r2SCAN predicts that antimony-doped anatase TiO2 (I41/amd), 1.56% Ti-site substitution, 4.6×10²⁰ cm⁻³ (periodically doped with neutral impurities, r2SCAN cell parameters from before doping, excluding SOC) (remark: not checked against measurements) has a Fermi-surface band velocity as a fraction of the undoped band's, corrected for folding by the dopant superlattice of 0.98, a Fermi-surface spectral weight of the unfolded band of 97 %, a Sb character of the band at the Fermi surface of 0.0 % and a site-projected band weight at the Fermi surface (replaced atom, before doping) of 1.5 %.
HSE06 predicts that a Ge dangling bond (backed by two Ge and one O) with added Cl near the interface of Al2O3 on Ge(001) (0.2 Å into the Ge from interface 2, the lower (001) face of Ge against Al2O3) (remark: one site in one model; a metastable level; a lower structure may be missing; this method missed its lab check) has a (-1/-2) charge transition level above the Ge VBM of 0.64 eV.
LDA gives a parallel bilayer of GaSe-type AlSe on ZrS2 in AbC AbbA stacking (sites lettered from the bottom, anions in capitals, strained to a common lattice) (remark: not checked against measurements) a VBM relative to the vacuum level above of -5.992 eV and an E_CBM w.r.t. the vacuum above the top surface of -5.356 eV.
r2SCAN predicts that the point defect Fe_Al in AlIr (space group Pm-3m) (remark: not checked against measurements; the ideal crystal is unstable in this method) has a solution energy of Fe relative to bulk Fe and bulk Al of 1.64 eV.
r2SCAN on r2SCAN+rVV10 geometries gives a surface O atom (bonded to H and Si, and to Zr of the adsorbate; 0.1 Å above the adsorbate-free surface's top heavy atom) beside the adsorbed product of the step O-Zr(NMe2)3* + O → O-Zr(NMe2)2(NMeCH2)* + OH (earlier: Zr(NMe2)4 binds at O-H and loses NMe2 as HNMe2) on α-cristobalite SiO2(101) surface with 4.9 single silanol groups per nm² (adsorbed at an areal density of 0.61/nm²) (remark: the product may have lower forms) a ground-state q_Bader(O) of -1.48 e and a net Bader charge of the core-ionized oxygen atom, core-hole charge included of -0.90 e.
DD-r2SCAN gives the (Al_Zn + Li_Zn) complex in ZnO (ground-state configuration in each charge state) (remark: not checked against measurements) a defect relaxation volume for q = 0 of -6.6 Å³, a biaxial strain coefficient of the formation energy, (001) plane, tensile strain positive, charge state q = 0 of 68 meV/%, a strain derivative of the defect formation energy for uniaxial stress along [100] (tensile strain positive), charge state 0, minimum over defect orientations of 17 meV/% and a strain derivative of the defect formation energy for uniaxial stress along [100] (tensile strain positive), charge state 0, maximum over defect orientations of 19 meV/%.
r2SCAN gives RuSi (space group Pm-3m) (in tension along [221], other stresses relaxed) (remark: past the first instability in r2SCAN) a stored elastic energy at 7.5% elongation of 45.0 meV/atom, a stored elastic energy at 10% elongation of 76.0 meV/atom, a stored elastic energy at 12.5% elongation of 111.6 meV/atom, a stored elastic energy at 15% elongation of 149.8 meV/atom, a stored elastic energy at 17.5% elongation of 189.3 meV/atom and a stored elastic energy at 20% elongation of 229.0 meV/atom.
optB86b-vdW on r2SCAN geometries gives the point defect Sn_C in TiC (space group Fm-3m) (remark: not checked against measurements) a defect formation energy of dissolved Sn, carbon chemical potential from diamond, Sn from its bulk of 6.51 eV.
LAK on r2SCAN geometries predicts that a Ga atom (bonded to 4 O; 3.94 Å from the defect) at interstitial H (charge -1; as a hydroxyl; nearest metals In at 2.4 Å, Ga at 2.6 Å, In at 2.8 Å, Ga at 3.1 Å and Ga at 3.3 Å) in a-InGaO (In:Ga = 1:1) (remark: such values missed their lab check; a learned potential made the glass; metals trap two of the electrons, and in HSE06 such forms are almost never as stable as charge +1) has a C_Q(⁷¹Ga) of 19.0 MHz.
LDA gives (Na, F) co-substituted perovskite BaZrO3 (1 Na on Ba sites and 1 F on O sites per 8 formula units) (lowest-energy configuration found, zero stress, Amm2, pseudocubic axes a ≤ b ≤ c, single domain at 0 K, clamped strain) (remark: the same calculation in r2SCAN+rVV10 missed its lab check; a very soft mode makes the permittivity uncertain along one axis; its symmetry isn't settled) a smallest eigenvalue of the static dielectric tensor of 48.8, a second-largest eigenvalue of the total (electronic + ionic) dielectric tensor of 53.1 and a lower bound on the highest principal static permittivity of 72.
DD-r2SCAN predicts that the point defect Ir_Al in AlN (total magnetic moment 2 μB for q = 0 and 3 μB for q = -1) (remark: from an extrapolated curve; such barriers missed their lab check, and real ones can be far lower) has a hole capture barrier Eb (classical, CCD, initial charge state q = -1) of 2.16 eV.
DD-PBE0 on HSE06 geometries gives the (Mg_Ga + Sn_Ga) complex in β-Ga2O3 (charge +1, spin 1/2, on the Ga site with 6 O at a mean 2.00 Å and the Ga site with 6 O at a mean 2.00 Å, about C1 symmetry, nucleus: Ga with 4 O at 1.81 to 1.92 Å, 1.92 Å from the atom with the most spin) a nuclear quadrupole coupling constant (NQCC) of gallium-69 of 34.9 MHz and a local spin population from Voronoi analysis of -0.005 electrons.
r2SCAN+rVV10 gives a Co atom (in C6H5CoO; bonded to 6 C, and to Ti of the surface) of the adsorbed product of the step CoCp(CO)2 → Co(C5H5)(CO)* + CO* on pristine TiN(100) (adsorbed at an areal density of 0.86/nm²) (remark: the product may have lower forms) a smallest bonded Co–C distance of 1.65 Å, a maximum bond distance r_max(Co–C) of 2.12 Å, an adsorbate–surface Co–Ti bond length of 2.37 Å and a height relative to the topmost heavy atom of the surface before adsorption of 2.6 Å.
HSE06 gives a silicon dangling bond back-bonded to three N atoms with an H atom added, near the interface of Si3N4 on the polar faces of GaN (interface 2 between GaN (N face, (000-1)) and amorphous Si3N4, 1.0 Å into the Si3N4) (remark: one site in one model; shallow levels aren't counted; a lower structure may be missing; a form with H as a separate proton is probably lower) a thermodynamically stable charge state for all Fermi levels in the GaN gap of 0.00 e.
optB88-vdW//rev-vdW-DF2 gives Ni(dmap)2 adsorbed on Ni/Si-terminated NiSi(010) (axes b < a < c) (dmap: 1-dimethylamino-2-propoxide) (remark: the same calculation in rev-vdW-DF2 missed its lab check; some starts fell apart, so it may be short-lived) an E_ads (negative if bound) of -3.82 eV and a ΔE_form, energy zero set by solid Ni and CH4, H2O, NH3 and H2 gases of 5.74 eV.
r2SCAN+rVV10//rev-vdW-DF2 predicts that a single H atom bound to the Si-terminated tetragonal WSi2(112) slab already carrying 7.2 N adatoms per nm² (1.24 nm² surface supercell) (remark: the same calculation in rev-vdW-DF2 missed its lab check on clean surfaces; the surface itself rearranges) has a formation energy relative to H2(g) of -0.65 eV and a ΔΔE_ads vs. clean surface (positive = weaker binding) of 0.03 eV.
r2SCAN+rVV10 on rescaled rev-vdW-DF2 geometries predicts that P migration (inward) at ScSi(010) (Sc termination) (axes c < a < b, 1.7 P atoms/nm², from its most stable site on the surface to that 2.15 to 4.3 Å deep) (remark: not checked against measurements; run without spin, though it may be magnetic; the saddle leads to a state with a displaced host atom) has an overall electronic energy barrier (w/o ZPVE) of 4.03 eV.
r2SCAN+rVV10 predicts that SiH2Cl2 adsorbed on H-terminated 4H-SiC(000-1), with one H on each top C atom (adsorbed without dissociation, 1.02/nm²) has a deformation energy of the substrate of 0.00 eV, an adsorbate distortion energy of 0.00 eV, an E_int between the deformed adsorbate and surface of -0.29 eV, a non-local dispersion part of the adsorption energy of -0.23 eV, a change in zero-point energy upon adsorption of 0.01 eV and a highest harmonic wavenumber of the adsorbate of 2276 cm^-1.
r2SCAN ΔSCF predicts that an In atom (neighbours O at 2.13, 2.13, 2.20, 2.30 and 2.40 Å; H at 1.86 Å; nearest metal Ga at 2.93 Å; 1.86 Å from the defect) at an O vacancy with one H 2.8 Å away (charge -1; as H on metal; the missing O was bonded to 3 In; the metals nearest to the vacant site are In at 1.6 Å, In at 1.8 Å, In at 2.3 Å, In at 3.2 Å and Ga at 3.6 Å) in amorphous In-Ga-Zn oxide (In:Ga:Zn = 3:1:1) (remark: not checked against measurements; a learned potential made the glass; it may ionize in a larger cell; metals trap two of the electrons, and in HSE06 such forms are almost never as stable as charge +1; without the cell's charged background, about 0.2 eV higher per unit of positive charge) has a XPS chemical shift ΔEb of the In 3d level relative to its mean in the defect-free film of 0.11 eV.
optB88-vdW//rev-vdW-DF2 gives (CH3)3CNH2 adsorbed on Mo(110) precovered with 2.3 (Cp) per nm² (1.75 nm² cell) (remark: the same calculation in rev-vdW-DF2 missed its lab check on clean surfaces; the clean surface's cell may differ in width) a ΔΔE_ads vs. clean surface (positive = weaker binding) of 0.24 eV.
rev-vdW-DF2 predicts that CH3CH2I* → C2H5* + I* on EtCp-precovered Rh(111) (1.9 EtCp/nm²) (1.57 nm² surface supercell) (remark: not checked against measurements) has a reaction energy relative to isolated adsorbed species, without coadsorbate interactions of -1.22 eV.
HSE06 predicts that interstitial O near the interface of amorphous ZrO2 on amorphous Al2O3 (5.3 Å into the amorphous ZrO2 from interface 1, bonded to 1 O + 2 Zr at charge +2, bonded to 3 Zr at charge -2) (remark: one site in one model; this method missed its lab check) has a Fermi level above the amorphous ZrO2 VBM at which charge states +1 and 0 have equal formation energy of 1.57 eV, a conduction band minimum of amorphous ZrO2 minus the (+1/0) charge transition level of 3.49 eV, a Fermi level above the amorphous Al2O3 VBM at which charge states +1 and 0 have equal formation energy of 1.59 eV and a conduction band minimum of amorphous Al2O3 minus the (+1/0) charge transition level of 3.84 eV.
r2SCAN with semicore states gives an O atom (bonded to 3 Ga at 1.84 to 2.02 Å) in amorphous InGaZnO_x (In/Ga/Zn molar ratio 1/4/1) (non-defective cell, melt-quench realization 3) (remark: such values missed their lab check; a learned potential made the glass) a NQCC C_Q for ¹⁷O of 6.26 MHz.
r2SCAN ΔSCF on r2SCAN+rVV10 geometries predicts that a surface Hf atom (bonded to 6 O; 0.9 Å below the adsorbate-free surface's top heavy atom) beside reacted HCOOH (split into CHO2 (on Hf) and H (on O)) on HfO2(001) (monoclinic, clean surface) (adsorbed at an areal density of 0.95/nm²) (remark: its lab check passed, but had no case like this; the surface is metastable, as it has a lower form; other products may be lower; less sure for a transition metal in a compound) has a binding energy offset of the hafnium 4f7/2 photoemission peak from the substrate's own peak of 0.03 eV, an initial-state contribution to the Hf 4f7/2 core-level shift relative to the substrate peak of -0.18 eV and a final-state contribution to the Hf 4f7/2 core-level shift relative to the substrate peak of 0.21 eV.